With r²SCAN, we obtain for a S_F center in rhombohedral YOF a minimum S–O interatomic distance in charge state +3 of 1.61 angstrom and a S off-site displacement, q = +3 of 0.36 angstrom. Calculations on S on O's site in alpha-Ga2O3 (space group R-3c) with DD-RSH-CAM yield a minimum S–O interatomic distance in charge state +4 of 1.58 angstrom and a S off-site displacement, q = +4 of 1.49 angstrom.